DFT (PBEsol) run on SnCu₃Hf₄O₁₂ (Im-3, No. 204) finished: net magnetic moment = 0.15 μB/atom
DFT (PBEsol) run on FeCoNi6 (P4/mmm) finished: net magnetic moment = 1.04 μB/atom
DFT (r2SCAN) run on Ni₂Ti₂O₇ (C2/m, No. 12) finished: net magnetic moment = 0.00 μB/atom
DFT-LDA run on Fe₂PtNi (Pmmm, No. 47), +2.4% uniaxial strain parallel to [010] finished: net magnetic moment = 1.56 μB/atom
DFT (PBEsol) run on MnFe₂Pd₄Pt₅ (Pmm2, No. 25), +1% uniaxial strain parallel to [010] finished: net magnetic moment = 1.09 μB/atom
rev-vdW-DF2 run on MnNbS4 (Amm2), +2.4% biaxial strain in the (100) plane finished: net magnetic moment = 0.00 μB/atom
PW91 run on TiCl3, sheet finished: net magnetic moment = 0.25 μB/atom
hybrid DFT (HSE06) run on HfVS₄ (P2₁/m, No. 11) finished: net magnetic moment = 0.17 μB/atom
PBE+SOC run on L12 MnZn₃ (remark: not the ground state) finished: net magnetic moment = 0.64 μB/atom
DFT (PBEsol) run on Co3Mn2S2 (R-3m) finished: net magnetic moment = 1.05 μB/atom
DFT (r2SCAN) run on CoSb₂O₆ (P4₂/mnm, No. 136) finished: net magnetic moment = 0.34 μB/atom
LDA (VWN) run on CrSe₂ (Pa-3, No. 205) finished: net magnetic moment = 0.71 μB/atom
DFT (PBEsol) run on Sn₂RuTaO₆ (Pmm2, No. 25) finished: net magnetic moment = 0.06 μB/atom
DFT (r2SCAN) run on Cs₆Fe₂O₅ (C2/m, No. 12) finished: net magnetic moment = 0.00 μB/atom
DFT (PBEsol) run on Fe2CoNi (P4mm) finished: net magnetic moment = 1.92 μB/atom
DFT (r2SCAN) run on Rb₂MnSe₂O₆ (R-3m, No. 166) finished: net magnetic moment = 0.00 μB/atom